Simulation summary

With DFT (r2SCAN), we obtain for TaNb3Mo4 in #47 a ħω_p of 7.76 eV, an rms Fermi velocity ⟨v_F²⟩^(1/2) of 8.33 ×10⁵ m/s, a ρ_0 × λ of 7.14 ×10⁻¹⁶ Ω m², a minimum unscreened plasma frequency of 7.12 eV, a maximum Drude plasma frequency of 8.24 eV and a resistivity scaling figure of merit ρλ for the best axis of 6.30 ×10⁻¹⁶ Ω m².

With DFT (r2SCAN), we obtain for Zr2Ag2Zn15 in R-3m a ħω_p of 3.77 eV, an rms Fermi velocity ⟨v_F²⟩^(1/2) of 5.62 ×10⁵ m/s, a ρ_0 × λ of 20.5 ×10⁻¹⁶ Ω m², a minimum unscreened plasma frequency of 3.72 eV, a maximum Drude plasma frequency of 3.86 eV and a resistivity scaling figure of merit ρλ for the best axis of 20.4 ×10⁻¹⁶ Ω m².

Calculations on TaVCr4 in F-43m with DFT (r2SCAN) yield a L* of 86, an a* (CIELAB colour) of -3, a b* of 5 and a colour coordinate C* (CIELAB) of 5.

With hybrid DFT (HSE06), we obtain for Fr2PdTe2 in Immm a calculated band-gap energy of 1.3 eV.

Calculations on Mg2In6Ga in C2/m with DFT (r2SCAN) yield a ρλ along the worst axis of 11.7 ×10⁻¹⁶ Ω m².

Calculations on the 121Sb nuclear gamma resonance (NGR) spectrum of NdPdSb in #194 with DFT (r2SCAN) yield a Sb IS vs. InSb of 2.17 mm/s, a quadrupole coupling eQV_zz at the Sb site of 3.38 mm/s, a V_zz(Sb) of -7.71 ×10²¹ V/m² and a Sb quadrupolar asymmetry parameter η_Q of 0.00.

Calculations on Ba3Al10TiO20 in #12 with hybrid DFT (HSE06) yield a calculated E_g^dir of 5.24 eV and a calculated band gap including spin-orbit coupling of 5.11 eV.

With DFT (r2SCAN), we obtain for VFeCoIr in #47 an unscreened Drude plasma energy of 4.89 eV, a minimum unscreened plasma energy over polarizations of 4.35 eV, an energy of the lowest-lying plasmon of 21.59 eV, a solar-weighted absorptance of an optically thick sample of 36 %, a visible transmittance T_vis at a film thickness of 10 nm of 8 % and a hyperbolic bandwidth of 0.00 eV.

Calculations on Zr2InN in #63 with DFT (r2SCAN) yield a 400–700 nm absorption cross section per volume of a sphere in water in the small-particle limit of 15 μm²/μm³ and a 700–1350 nm absorption cross section per volume of a sphere in water in the small-particle limit of 5.4 μm²/μm³.

With DFT (r2SCAN), we obtain for Y2Ni2Ir2P3 in #119 a ⟨ε_2^inter⟩ (800–2500 nm) of 22.

Calculations on C34H30N4O2 in #2 with r2SCAN+rVV10 shifted to the HSE06 gap yield a refractive index n (λ → ∞) of 1.80, an ε_∞ of 3.23, a 589 nm refractive index of 1.85, a long-wavelength refractive-index anisotropy of 0.145, a double refraction for 589 nm light of 0.162 and a reciprocal dispersive power of 22.

With r2SCAN+rVV10 shifted to the HSE06 gap, we obtain for K5HCl4 in #166 a refractive index n (λ → ∞) of 1.55, an ε_∞ of 2.41, a 589 nm refractive index of 1.57, a long-wavelength refractive-index anisotropy of 0.000, a double refraction for 589 nm light of 0.000 and a reciprocal dispersive power of 39.